First-principles data

Crystal	Symmetry	Case	Theory	Remark	Result
Mg₂SCl₂	R3̄m	-	rev-vdW-DF2	-	minimum optical phonon frequency ω_min at the Γ point (imaginary modes negative) 98.17 1/cm
Mn₂Bi	P4/nmm	-	r²SCAN	not the ground state; doubtful	minimum optical phonon frequency ω_min at the Γ point (imaginary modes negative) 54.95 1/cm
Ga₃Al₂AsSb₄	Imm2	+1.5% uniaxial strain along [010], other dimensions held	r²SCAN	-	minimum optical phonon frequency ω_min at the Γ point (imaginary modes negative) 49.03 1/cm
RaMgPH	P3m1	on the lattice of RaMgAsH	PET-MAD-S 1.6 (machine-learned potential)	-	minimum optical phonon frequency ω_min at the Γ point (imaginary modes negative) 93.96 1/cm
Sr₂CuZn	R3m	-	PET-MAD-S 1.6 (machine-learned potential)	-	minimum optical phonon frequency ω_min at the Γ point (imaginary modes negative) 68.87 1/cm
MgZn5SSe5	Cm	-	SevenNet-0 (machine-learned potential)	-	minimum optical phonon frequency ω_min at the Γ point (imaginary modes negative) -44.93 1/cm
Ga₃AlN₃Sb	Cm	+2.4% biaxial strain in the (001) plane	PBEsol	-	minimum optical phonon frequency ω_min at the Γ point (imaginary modes negative) 105.8 1/cm
Al₆As₅Sb	P4̄m2	at 1 GPa	r²SCAN	-	minimum optical phonon frequency ω_min at the Γ point (imaginary modes negative) 58.60 1/cm; κl,avg (300 K) 49.51 W/(m K); κ_lat ⊥ c at 300 K 57.90 W/(m K); phonon thermal conductivity along the c-axis at 300 K 32.73 W/(m K); κl,avg (300 K, no isotope scattering) 49.97 W/(m K)
CuInSiS4	I-4	-	r²SCAN+D4	-	minimum optical phonon frequency ω_min at the Γ point (imaginary modes negative) 85.39 1/cm; average ε∞ 6.239; mean long-wavelength refractive index 2.498
BeCd₂O₃	Imm2	on the lattice of BeMg2O3	r²SCAN	-	minimum optical phonon frequency ω_min at the Γ point (imaginary modes negative) -31.53 1/cm
Y₂Au₂Te	P6̄m2	-	HSE06	-	minimum optical phonon frequency ω_min at the Γ point (imaginary modes negative) 46.04 1/cm
CaY2Cu2Au	I4mm	on the lattice of CaY2Pt2Au	PBEsol	-	minimum optical phonon frequency ω_min at the Γ point (imaginary modes negative) 32.59 1/cm
InGa2Al2As5	I-4m2	+3% uniaxial strain along [110]	r²SCAN	-	minimum optical phonon frequency ω_min at the Γ point (imaginary modes negative) 53.74 1/cm
CNH6F	R3m	-	r²SCAN+D3(BJ)	-	minimum optical phonon frequency ω_min at the Γ point (imaginary modes negative) 117.8 1/cm
Pt₅Ag	Cmmm	-	PBEsol	-	minimum optical phonon frequency ω_min at the Γ point (imaginary modes negative) 101.8 1/cm
MgZnSSe	P63mc	at 4 GPa	PBEsol	doubtful: the pseudopotential, basis or grid may have caused an error	minimum optical phonon frequency ω_min at the Γ point (imaginary modes negative) 27.41 1/cm